First-principles data

When CdHgZn2S4 (P-42m) (+1.8% shear strain between [110] and [001]) is calculated with DFT-PBEsol, the lowest optical phonon at the zone centre (negative if imaginary) is 41.20 cm⁻¹.
When Zr<sub>3</sub>MoSi<sub>2</sub> (Cmmm) is calculated with PET-OMAD-S (machine-learned potential) (remark: without LO-TO splitting), the top optical phonon is 346 cm⁻¹.
When Ti<sub>2</sub>CuPd<sub>5</sub> (I4/mmm) is calculated with DFT-PBEsol, the density of states within about 0.4 eV of the Fermi level is 1.110 states/eV per atom, the spin polarisation near the Fermi level is 25.54 %, the shear modulus (Hill average) is 79.08 GPa, the Young's modulus (Hill average) is 209.2 GPa, the highest zone-centre vibration of the computed cell is 251.5 cm⁻¹ and the largest spin moment on one atom is 0.362 μB.
We ran DFT (r2SCAN) on TiNbRu<sub>3</sub>Ga (Amm2) (-1.5% uniaxial strain along [001]) and found that its volume is 14.5 Å³ per atom.